Calculated properties

We ran r²SCAN on fcc caesium and found that its nearest neighbours (Cs–Cs) is 5.60 Å.